First-principles data

the hcp Os(0001) / hcp Ru(0001) junction, listed from the bottom up, strained by up to 0.6%, close-packed rows parallel by DFT-r2SCAN (remark: an idealized interface) => bottom Os net Bader charge per unit interface area -0.4 e/nm², upper ruthenium net Bader charge per unit area 0.4 e/nm²